| crystal | symmetry | method | imaginary dielectric function ε_2 (interband only) at 3 eV | imaginary dielectric function ε_2 (interband only) at 5 eV |
|---|---|---|---|---|
| Zr3Al3C5 | P6_3/mmc, No. 194 | DFT-r2SCAN | 7.9 | 8.7 |